La₂CoNi₇Zn₂ [P-6m2, no. 187] by GGA-PBE -> magnetization M 0.15 μ_B/atom